Calculated properties

Compound  Space group  Theory  Remark  Result
tetragonal NbCo2Si2  I4/mmm  PBEsol  -  volume 12.5 Å³ per atom
orthorhombic ordered CaS0.2Se0.8  Immm  r²SCAN  doubtful  mean electron mass 0.40 electron masses